1. CH₂CH₂CH₂C adsorbed on the Ru (0001) facet: optB88-vdW//rev-vdW-DF2 (remark: the same calculation in rev-vdW-DF2 missed its lab check) reaction energy of formation from gaseous CH₄ and gaseous H₂ 2.32 eV
2. PF2 adsorbed on Si-terminated IrSi(011) (axes b < a < c): r2SCAN+rVV10//rev-vdW-DF2 (remark: the same calculation in rev-vdW-DF2 missed its lab check) formation energy w.r.t. HF(g) + PH₃(g) + H₂(g) -2.52 eV
3. cyclo[CH2CH2CHCHCH] adsorbed on Si-terminated Mo5Si3(110): RPBE//rev-vdW-DF2 (remark: the same calculation in rev-vdW-DF2 missed its lab check) reaction energy of formation from gaseous CH₄ and gaseous H₂ 5.77 eV
4. MoO(H₂O)(NH) adsorbed on the Mo/N-terminated (001) surface of β-Mo₂N: RPBE//rev-vdW-DF2 (remark: the same calculation in rev-vdW-DF2 missed its lab check) reaction energy to form it from solid molybdenum and gaseous NH₃, H₂O and H₂ -1.04 eV
5. O interstitial near the SiO₂/Si₃N₄ interface, 2.9 Å into the amorphous Si3N4 from interface 1, bonded to 2 Si at charge +1, bonded to 2 Si at charge -2, Fermi level at the VBM of amorphous Si3N4, against O2 molecules: HISS (remark: one site in one model; not checked against measurements) formation energy (q = -2) 3.49 eV
6. AlH₂ adsorbed on the Mo (110) facet: optB88-vdW//rev-vdW-DF2 (remark: the same calculation in rev-vdW-DF2 missed its lab check; some starts fell apart, so it may be short-lived) E_f relative to Al(s) and H₂(g) -1.42 eV
7. CH₃C(CH)N adsorbed on the W (110) facet: r2SCAN+rVV10//rev-vdW-DF2 (remark: the same calculation in rev-vdW-DF2 missed its lab check) formation energy w.r.t. CH₄(g) + NH₃(g) + H₂(g) 0.94 eV
8. CCHC adsorbed on the Rh(211) surface precovered with 19.7 × 10^14 O atoms/cm², 1.07 nm² of surface per periodic cell: rev-vdW-DF2 (remark: this method missed its lab check on clean surfaces; the surface itself rearranges; the layer rearranges into a higher form than its reference, and a lower one may exist; may include a further rebuilding of the surface) reaction energy of formation from gaseous CH₄ and gaseous H₂ 5.63 eV, change in adsorption energy relative to the clean surface (positive = weaker binding) 2.32 eV